First-principles data

dissociation of MoO(OH)2 into Mo(OH)2 and O in the gas phase; ωB97M-V//ωB97X-D3(BJ) (remark: not checked against measurements; a ground state's spin is unsure); bond dissociation energy at 0 K: 6.63 eV
loss of OH from HfCl(OH)2 to give HfCl(OH) in the gas phase; ωB97M-V//ωB97X-D3(BJ) (remark: not checked against measurements; the spin-orbit correction may lower a closed shell slightly too much); bond dissociation energy at 0 K: 5.44 eV
gas-phase YH homolysis to Y and H; ωB97M-V//ωB97X-D3(BJ) (remark: not checked against measurements; an atom's spin-orbit lowering may be too small); bond dissociation energy at 0 K: 2.80 eV
gas-phase dissociation Ta(OMe)2 → Ta(OMe) + OCH3; CCSD(T)//ωB97X-D3(BJ) (remark: not checked against measurements; a ground state's spin is unsure; spin-contaminated); bond dissociation energy at 0 K: 5.47 eV
dissociation of FeI2(CO)3 into FeI(CO)3 and I in the gas phase; B2GP-PLYP-D3(BJ)//ωB97X-D3(BJ) (remark: not checked against measurements; a ground state's spin is unsure); bond dissociation energy at 0 K: 0.88 eV
the gas-phase dissociation SbOF2 → SbOF + F; B2GP-PLYP-D3(BJ)//ωB97X-D3(BJ) (remark: not checked against measurements); bond dissociation energy at 0 K: 2.80 eV
gas-phase dissociation AlMe(nPr) → AlMe + nPr; B2GP-PLYP-D3(BJ)//ωB97X-D3(BJ) (remark: not checked against measurements); bond dissociation energy at 0 K: 1.64 eV
loss of one Ag atom from Ag(N2) to give N2 in the gas phase; PBE0-D3(BJ)//ωB97X-D3(BJ) (remark: not checked against measurements); bond dissociation energy at 0 K: 0.02 eV
the gas-phase dissociation SiMe2(NMe2) → SiMe(NMe2) + CH3; r²SCAN-D4//ωB97X-D3(BJ) (remark: not checked against measurements); bond dissociation energy at 0 K: 2.11 eV
gas-phase dissociation ZnCl2(NHMe2) → ZnCl(NHMe2) + Cl; r²SCAN-D4//ωB97X-D3(BJ) (remark: not checked against measurements); bond dissociation energy at 0 K: 4.63 eV
loss of CF3 from B(CF3)Cl2 to give BCl2 in the gas phase; r²SCAN-D4//ωB97X-D3(BJ) (remark: not checked against measurements); bond dissociation energy at 0 K: 3.93 eV
gas-phase dissociation SiF2(NMe2) → SiF2 + NMe2; ωB97M-V//ωB97X-D3(BJ) (remark: not checked against measurements); bond dissociation energy at 0 K: 1.86 eV
loss of NCO from SbCl2(NCO) to give SbCl2 in the gas phase; PBE0-D3(BJ)//ωB97X-D3(BJ) (remark: not checked against measurements); bond dissociation energy at 0 K: 3.32 eV
gas-phase dissociation YHEt2 → YHEt + C2H5; B2GP-PLYP-D3(BJ)//ωB97X-D3(BJ) (remark: not checked against measurements); bond dissociation energy at 0 K: 2.78 eV
gas-phase dissociation GeMe3(OMe) → GeMe2(OMe) + CH3; r²SCAN-D4//ωB97X-D3(BJ) (remark: not checked against measurements); bond dissociation energy at 0 K: 3.12 eV
dissociation of NCO into CO and N in the gas phase, parent molecule: the neutral radical of the isocyanato ligand; PBE0-D3(BJ)//ωB97X-D3(BJ) (remark: not checked against measurements); bond dissociation energy at 0 K: 2.87 eV
gas-phase dissociation ZrF4(PMe3) → ZrF3(PMe3) + F; r²SCAN-D4//ωB97X-D3(BJ) (remark: not checked against measurements); bond dissociation energy at 0 K: 6.63 eV
dissociation of AsF5 into AsF4 and F in the gas phase; CCSD(T)//ωB97X-D3(BJ) (remark: not checked against measurements); bond dissociation energy at 0 K: 4.56 eV
gas-phase dissociation Co(acac)2 → Co(acac) + acac, acac: acetylacetonato; ωB97M-V//ωB97X-D3(BJ) (remark: not checked against measurements); bond dissociation energy at 0 K: 4.55 eV
gas-phase dissociation GaMe(NiPr2) → Ga(NiPr2) + CH3; PBE0-D3(BJ)//ωB97X-D3(BJ) (remark: not checked against measurements); bond dissociation energy at 0 K: 1.07 eV
gas-phase dissociation WCl5(PMe3) → WCl5 + PMe3; PBE0-D3(BJ)//ωB97X-D3(BJ) (remark: not checked against measurements); bond dissociation energy at 0 K: 1.64 eV
dissociation of SiHBr into SiBr and H in the gas phase; B2GP-PLYP-D3(BJ)//ωB97X-D3(BJ) (remark: not checked against measurements); bond dissociation energy at 0 K: 2.98 eV
gas-phase dissociation InMe2(tBu) → InMe2 + tBu; ωB97M-V//ωB97X-D3(BJ) (remark: not checked against measurements); bond dissociation energy at 0 K: 2.21 eV
gas-phase dissociation Al(OEt)3 → Al(OEt)2 + OEt; B2GP-PLYP-D3(BJ)//ωB97X-D3(BJ) (remark: not checked against measurements; a structure keeps a stray imaginary mode); bond dissociation energy at 0 K: 4.91 eV
the gas-phase dissociation HfCp(NH2) → Hf(NH2) + Cp; B2GP-PLYP-D3(BJ)//ωB97X-D3(BJ) (remark: not checked against measurements); bond dissociation energy at 0 K: 4.42 eV
the gas-phase dissociation CFBr2 → CFBr + Br; ωB97M-V//ωB97X-D3(BJ) (remark: not checked against measurements); bond dissociation energy at 0 K: 1.80 eV
loss of NH2 from WCl3(NH2) to give WCl3 in the gas phase; ωB97M-V//ωB97X-D3(BJ) (remark: not checked against measurements); bond dissociation energy at 0 K: 3.60 eV
gas-phase dissociation Ga(allyl)3 → Ga(allyl)2 + allyl; B2GP-PLYP-D3(BJ)//ωB97X-D3(BJ) (remark: not checked against measurements); bond dissociation energy at 0 K: 2.48 eV
the gas-phase dissociation SnH2Cl → SnH2 + Cl; CCSD(T)//ωB97X-D3(BJ) (remark: not checked against measurements); bond dissociation energy at 0 K: 2.78 eV
the gas-phase dissociation InF2(NH2) → InF(NH2) + F; ωB97M-V//ωB97X-D3(BJ) (remark: not checked against measurements); bond dissociation energy at 0 K: 4.64 eV
gas-phase dissociation Te(tBu)F → Te(tBu) + F; B2GP-PLYP-D3(BJ)//ωB97X-D3(BJ) (remark: not checked against measurements); bond dissociation energy at 0 K: 3.56 eV
loss of SH from La(SH)2 to give La(SH) in the gas phase; r²SCAN-D4//ωB97X-D3(BJ) (remark: not checked against measurements); bond dissociation energy at 0 K: 3.75 eV